First-principles data

Task: estimate the HSE06 ΔSCF on r2SCAN+rVV10 geometries result for a C atom (bonded to 3 H and N; one of 2 alike) of intact adsorbed SiMe3(NMe2) on amorphous HfO2 bearing 6.7 OH groups per square nanometer (coverage 0.84 per nm²) (remark: its lab check passed, but had no case like this; one small patch, and a learned potential made the glass).
Answer: core-level C 1s binding energy (from the vacuum level of the adsorbate-free surface, calibrated to one measured line) 290.10 eV

Q: What does RPBE ΔSCF on r2SCAN+rVV10 geometries give for a C atom (in C7H9; bonded to 3 C, and to Ru of the surface) of the adsorbed product of the step Ru(EtCp)2 → Ru(EtCp)* + EtCp* on Ru(0001)-(2×2) with 0.25 ML of O in hcp sites (coverage 0.99 per nm²) (remark: its lab check passed, but had no case like this; the product may have lower forms)?
A: The core-level C 1s binding energy (from the Fermi level, calibrated to one measured line) is 284.32 eV.

Q: What does r2SCAN ΔSCF on r2SCAN+rVV10 geometries give for a C atom (in CO; bonded to O, and to Ru of the surface) of reacted Co(CO)3(NO) (split into C2CoNO3 (on Al and Ru) and CO (on Ru)) on bare RuAl(110) surface (coverage 1.00 per nm²) (remark: its lab check passed, but had no case like this; other products may be lower)?
A: The core-level C 1s binding energy (from the Fermi level, calibrated to one measured line) is 285.62 eV.

Q: What does r2SCAN ΔSCF on r2SCAN+rVV10 geometries give for a C atom (in C8H24N4Ta; bonded to 3 H and N; one of 8 alike) of the adsorbed product of the step O-H* + Ta(NMe2)5 → O-Ta(NMe2)4* + HNMe2 on low-cristobalite SiO2 (101) facet terminated by single silanols at 4.9/nm² (coverage 0.61 per nm²) (remark: its lab check passed, but had no case like this; the product may have lower forms)?
A: The core-level C 1s binding energy (from the vacuum level of the adsorbate-free surface, calibrated to one measured line) is 291.10 eV.

Q: What does RPBE ΔSCF on r2SCAN+rVV10 geometries give for a C atom (bonded to 3 H and C; one of 2 alike) of gaseous (diethylamino)silane (SiH3(NEt2)) (isolated molecule)?
A: The core-level C 1s binding energy (from the vacuum level, calibrated to one measured line) is 290.44 eV and the core-level C 1s binding-energy shift (relative to C bonded to 4 H in gaseous CH4) is -0.40 eV.

Task: estimate the HSE06 ΔSCF on r2SCAN+rVV10 geometries result for a C atom (bonded to 2 H and 2 C; 3.0 Å above the adsorbate-free surface's top heavy atom) of intact adsorbed BuSH on bare Si(100), with buckled dimers (p(2×2)) (coverage 0.85 per nm²) (remark: its lab check passed, but had no case like this).
Answer: core-level C 1s binding energy (from the vacuum level of the adsorbate-free surface, calibrated to one measured line) 290.49 eV

Task: estimate the PBEsol ΔSCF on r2SCAN+rVV10 geometries result for a C atom (in C4F5; bonded to 2 F and C, and to Ir of the surface) of reacted hexafluorobutadiene (split into F (on Ir) and C4F5 (on Ir and O)) on Ir(111)-(2×2) with 0.25 ML of O in fcc sites (coverage 0.98 per nm²) (remark: its lab check passed, but had no case like this; other products may be lower).
Answer: core-level C 1s binding energy (from the Fermi level, calibrated to one measured line) 287.44 eV

Task: estimate the PBEsol ΔSCF on r2SCAN+rVV10 geometries result for a C atom (in C11H24HfN3; bonded to 3 H and N; one of 6 alike) of reacted HfCp(NMe2)3 (turned into C11H24HfN3 (with H from the slab, on O)) on hydroxylated anatase TiO2(001), with 4.7 terminal OH per nm² (coverage 0.78 per nm²) (remark: its lab check passed, but had no case like this; the real surface's full reconstruction is left out; other products may be lower).
Answer: core-level C 1s binding energy (from the vacuum level of the adsorbate-free surface, calibrated to one measured line) 290.57 eV

Q: What does PBEsol ΔSCF on r2SCAN+rVV10 geometries give for a C atom (in CH3Al; bonded to 3 H and Al) of reacted AlHMe2 (split into CH3Al (on O), H (on Al) and CH3 (on Al)) on bare α-Al2O3(0001) (coverage 0.73 per nm²) (remark: its lab check passed, but had no case like this; other products may be lower)?
A: The core-level C 1s binding energy (from the vacuum level of the adsorbate-free surface, calibrated to one measured line) is 288.23 eV.

Q: What does PBEsol ΔSCF on r2SCAN+rVV10 geometries give for a C atom (bonded to 3 H and N; one of 6 alike) of intact adsorbed HfCp(NMe2)3 on bare a-InGaZnO4 (coverage 0.86 per nm²) (remark: its lab check passed, but had no case like this; one small patch, and a learned potential made the glass)?
A: The core-level C 1s binding energy (from the vacuum level of the adsorbate-free surface, calibrated to one measured line) is 290.92 eV.

Q: What does HSE06 ΔSCF on r2SCAN+rVV10 geometries give for a C atom (bonded to H, N and 2 C; C-N 1.46 Å, C-C 1.52 to 1.53 Å) of gaseous 1,3-diisopropyltriazene (Htriaz) (isolated molecule)?
A: The core-level C 1s binding energy (from the vacuum level, calibrated to one measured line) is 291.74 eV and the core-level C 1s binding-energy shift (relative to C bonded to 4 H in gaseous CH4) is 0.90 eV.

Task: estimate the PBEsol ΔSCF on r2SCAN+rVV10 geometries result for a C atom (in C6H14NSi; bonded to 3 H and C; one of 4 alike) of reacted SiH3(NiPr2) (split into C6H14NSi (on Rh) and 3 × H (on Rh)) on clean Rh(111) (coverage 1.01 per nm²) (remark: its lab check passed, but had no case like this; other products may be lower; the hole is probably overscreened in this small cell; a charge-transfer final state, so the main line may lie higher).
Answer: core-level C 1s binding energy (from the Fermi level, calibrated to one measured line) 284.53 eV

Task: estimate the RPBE ΔSCF on r2SCAN+rVV10 geometries result for a C atom (in CH3S; bonded to 3 H and S) of reacted MeSH (split into CH3S (on Mo) and H (on Mo)) on bare Mo(110) (coverage 0.89 per nm²) (remark: its lab check passed, but had no case like this; other products may be lower).
Answer: core-level C 1s binding energy (from the Fermi level, calibrated to one measured line) 284.89 eV

Task: estimate the HSE06 ΔSCF on r2SCAN+rVV10 geometries result for a C atom (bonded to H, O and 2 C) of intact adsorbed iPrOH on hydroxylated monoclinic ZrO2 (-111) facet with 4.5 μ-OH groups per nm² (coverage 0.75 per nm²) (remark: its lab check passed, but had no case like this; a bond of the surface opens).
Answer: core-level C 1s binding energy (from the vacuum level of the adsorbate-free surface, calibrated to one measured line) 291.44 eV

Task: estimate the PBEsol ΔSCF on r2SCAN+rVV10 geometries result for a C atom (bonded to 3 H and C; C-C 1.51 Å) of intact adsorbed acetone on clean W(110) (coverage 0.88 per nm²) (remark: its lab check passed, but had no case like this).
Answer: core-level C 1s binding energy (from the Fermi level, calibrated to one measured line) 284.48 eV

Q: What does r2SCAN ΔSCF on r2SCAN+rVV10 geometries give for a C atom (bonded to 3 H and C) of intact adsorbed EtCOOH on pristine C54 TiSi2(001) (coverage 0.64 per nm²) (remark: its lab check passed, but had no case like this; the thin slab distorts; the surface is metastable, as it has a lower form; a bond of the surface opens)?
A: The core-level C 1s binding energy (from the Fermi level, calibrated to one measured line) is 285.40 eV.